First-principles data

compound; space group; case; functional; remark; result; experiment
RuAg4; R-3m, No. 166; -; MACE-MPA-0 (machine-learned potential); -; "single-crystal elastic constant C44 24.84 GPa; polycrystalline Poisson's ratio ν (Hill average) 0.348; polycrystalline longitudinal elastic wave velocity vl 3.878 km s⁻¹; isotropic aggregate VS 1.874 km s⁻¹; Debye temperature from elastic wave velocities 243.9 K"; -
CaRuNiO6; P312; -; DFT (r2SCAN); -; theoretical electronic band gap 0.00 eV; -
Hg2SnGeP4; I-4, No. 82; -; AM05; -; mean atomic volume 23.8 A^3/atom; -
In2Al2N3Sb; Cm, No. 8; -; hybrid DFT (HSE06); without LO-TO splitting; ω_max(Γ) 703 cm^-1; -
rock-salt MgSe; -; -1.5% uniaxial strain along [111]; hybrid DFT (HSE06); -; theoretical smallest direct gap 3.497 eV; unstrained MgSe (zinc blende, F-43m): band gap 4.05 eV (300 K)
ordered Cs0.5Rb1.5Te; P-4m2, No. 115; -; vdW-DF; -; mean atomic volume 56.4 A^3/atom; -
Ca6SeTe3S2; C2, No. 5; -; r²SCAN+D3(BJ)-ATM; -; mean atomic volume 27.8 A^3/atom; -
MgRhN; P4/mmm; -; HSEsol; -; theoretical electronic band gap 0.00 eV; -